Computed values

We ran r²SCAN on HgPb4Te5 (space group #139) (-2% equibiaxial strain in (001)) and found that its computed energy band gap is 0.00 eV. When ZrNbCrC (space group P-6m2) is calculated with BEEF-vdW, the formation energy per atom is -0.04 eV atom⁻¹.